Formula & System & Functional & Remark & Isotropic ⁶⁹Ga hyperfine coupling a [MHz] & Axial ⁶⁹Ga hyperfine coupling b (A∥ = a + 2b) [MHz] \\
\hline
gallium(III) nitride (GaN) & Mn$_{Ga}$–V$_{N}$, charge +1, spin 2, about Cs symmetry, nucleus: Ga with 3 N at 1.93 to 1.95 Å, 3.26 Å from the atom with the most spin, mean of 2 alike & PBEsol on HSE06 geometries & the isotropic part lacks core polarization & 22.2 & 1.85 \\